Q: What does HSE06 give for the neutral Cu self-interstitial (Cu_i) in PdAu3Cu2In3 [P-62m, No. 189] (27-atom cell, chemical potentials of the pure elements) (remark: doubtful: it includes the strain energy of another functional's geometry)?
A: The defect formation energy is 0.73 eV.

Q: What does HSE03 give for the neutral O interstitial (O_i) in B2 CaPd (periodic cell with 32 atoms)?
A: The density of states within about 0.4 eV of the Fermi level is 0.307 states/eV per atom.

Task: estimate the MS0 result for a neutral O vacancy (V_O) (6-fold site) in Ba2LaNbO6 [I4/m, No. 87] (periodic cell with 40 atoms) (remark: doubtful: the moment doesn't fit the electron count, so bands are partly filled on this k-mesh).
Answer: net spin moment of the cell 1.333 μB and largest spin moment on one atom 0.096 μB

Task: estimate the PET-MAD-S 1.6 (machine-learned potential) result for CaScSe2 [P4/nmm, No. 129].
Answer: bulk modulus 62 GPa

Task: estimate the vdW-DF2 result for Ni2CuAl3 [P2_1/m, No. 11].
Answer: density of states within about 0.4 eV of the Fermi level 0.288 states/eV per atom

Q: What does HSE12s give for a film with its surfaces parallel to the (10-10) planes of RhIn2 (thickness ~13 Å, Al replacing the outermost In atoms)?
A: The density of states within about 0.2 eV of the Fermi level is 0.341 states/eV per atom.

Q: What does HSE06 give for a (001)-oriented Ta2W surface [Cmcm, No. 63] (9.2 Å slab) (remark: doubtful: it includes the strain energy of another functional's geometry)?
A: The surface energy is 2.94 J/m².

Q: What does r²SCAN give for ordered AlAs0.75Sb0.25 [I2_12_12_1, No. 24]?
A: The lattice constant a is 5.807 Å, the lattice constant b is 5.810 Å and the lattice constant c is 23.14 Å.

Q: What does r²SCAN give for Pd substituting for Al in delafossite CuAlO2 [R-3m] (1 in 13)?
A: The calculated widest gap near the Fermi level is 0.799 eV and the calculated gap between filled and empty levels is 0.000 eV.

Task: estimate the PBEsol result for a Se atom occupying a S lattice site (Se_S) in AgZn2MnS4 [I-42m, No. 121] (substituted fraction x = 1/16).
Answer: lattice constant a 5.350 Å, lattice constant c 11.15 Å, mean distance from the doped site to its 4 nearest neighbours 2.466 Å and change in volume per atom 0.905 %

Q: What does vdW-DF2 give for a (11-20)-oriented ordered Cd0.6Hg0.4S0.4Te0.6 surface [R3m, No. 160] (4.4 Å slab)?
A: The calculated band gap is 1.82 eV.

Task: estimate the r²SCAN result for a Ta atom occupying a Nb lattice site (Ta_Nb) (6-fold site) in Nb3Si2 [P4/mbm, No. 127] (substituted fraction x = 1/18).
Answer: density of states within about 0.4 eV of the Fermi level 0.541 states/eV per atom

Task: estimate the r²SCAN result for Ba2SrIn2As2P2 [Cm, No. 8].
Answer: volume 29.4 Å³ per atom

Task: estimate the vdW-DF-C09 result for a (100)-oriented Cu5In surface [Cmmm, No. 65] (3.8 Å slab) (remark: doubtful).
Answer: density of states within about 0.2 eV of the Fermi level 0.297 states/eV per atom

Q: What does LDA give for ordered Ga0.5Al0.5P0.25As0.75 [Amm2, No. 38]?
A: The calculated widest gap near the Fermi level is 1.068 eV and the calculated gap between filled and empty levels is 1.068 eV.

Task: estimate the HSE06 result for a (100)-oriented NiAgCu5 surface [I4mm, No. 107] (3.9 Å slab).
Answer: net moment 0.11 μB per atom